Computed values

Formula & Space group & Case & Method & Root-mean-square displacement of Rb along one axis at 298 K by r2SCAN [Å] \\
\hline
Hf$_2$Sc$_3$RbN$_6$ & #164 & element: Rb & r2SCAN, harmonic & 0.09 \\